Computed values

formula & space group & case & theory & effective mass of electrons [m0] \\
\hline
BiSbSeTe2 & Cm, #8 & 2D form, 1-layer-thick film & r2SCAN+D3(BJ) & 0.11 \\
Zr3MoN6 & Cmc2_1, #36 & - & DFT (PBEsol) & 0.90 \\